Calculated properties

With r²SCAN shifted to the HSE06 gap, we obtain for InMgYS<sub>4</sub> (Imma) a calculated excess of the optical onset over the energy gap of 0.13 eV, a direct absorption onset at α = 10 μm⁻¹ of 3.71 eV, an optical absorption coefficient for vertical transitions at a wavelength of 589 nm of 1.7 per μm and an ideal solar cell efficiency η (thickness L = 0.5 μm, direct absorption) of 21.3 %.
Calculations on SnBa<sub>2</sub>Te<sub>3</sub> (P-3m1) with r²SCAN+rVV10 yield a calculated E<sub>g</sub>^dir of 1.67 eV and a calculated E<sub>g</sub>^SOC of 1.48 eV.